First-principles data

SiMe3(OH) adsorbed on bare monoclinic ZrO2(-111), adsorbed without dissociation, 0.75/nm²
functional: r2SCAN+rVV10
remark: at best metastable, as a reacted form is lower in r2SCAN+rVV10
shortest bond from adsorbate O to surface Zr: 2.23 Å
shortest hydrogen bond (O-H···O, from the adsorbate's H to the acceptor): 1.43 Å
largest change in O-H bond length on adsorption: 0.112 Å
largest change in Si-O bond length on adsorption: 0.019 Å
largest change in Si-C bond length on adsorption: 0.013 Å